PbAlGeH in P3m1 / PET-MAD-S 1.6 (machine-learned potential) (remark: doubtful: it relaxed to a cell whose proportions differ from the given one's by over 8%) / formation energy from the elements 0.16 eV/atom
GaAl2P3 in P3m1 / GFN1-xTB (tight binding) (remark: without LO-TO splitting) / ω_max(Γ) 390 1/cm
zinc-blende GaP in F-43m / DFT (PBEsol) / static ε_r 12.7; vs lab value: static permittivity 11.1 (zincblende, 300 K)
Ge5SiN8 in R-3m, No. 166 / MACE-MPA-0 (machine-learned potential) / softest optical mode frequency at q = 0 (negative if unstable) 158.2 1/cm
Pb4SSe3 in Pmm2, No. 25 / DFT-LDA (remark: doubtful: the gap is so narrow that the bands may be inverted) / conduction-band effective mass 0.12 m_e
MgGeN2 in P3m1, +3% biaxial strain in the (0001) plane, other dimensions held / DFT (PBEsol) (remark: without LO-TO splitting) / ω_max(Γ) 780 1/cm
Zn2Ge2AsP3 in C2, No. 5 / DFT (PBE) / hole eff. mass (directional harmonic avg.) 0.155 m_e
Ti2CuAl in P4/mmm, No. 123 / r2SCAN meta-GGA / a 2.817 angstrom / unit-cell parameter c 15.19 angstrom / density ρ 5.130 g cm⁻³ / average nearest-neighbour interatomic distance 2.731 angstrom / smallest first-neighbour distance of copper 2.679 angstrom / largest Cu–ligand distance in the first coordination shell 2.817 angstrom
Li2MnO2 in P-3m1, No. 164 / DFT (PBE) (remark: doubtful: it includes the strain energy of another functional's geometry) / formation energy from the elements -1.68 eV/atom
cubic perovskite rubidium zinc fluoride in Pm-3m, No. 221 / HSEsol / calculated E_gap 6.10 eV
W2MoO9 in Cmmm, +1% biaxial strain in the (010) plane / DFT (PBE) / a 7.520 angstrom / cell parameter along the b axis 12.83 angstrom / unit-cell parameter c 3.861 angstrom / density ρ 5.418 g cm⁻³ / average nearest-neighbour interatomic distance 1.920 angstrom / smallest first-neighbour distance of tungsten 1.914 angstrom
LuMn3Fe4O12 in Immm, No. 71 / PBE+U / magnetic moment 0.20 μB per atom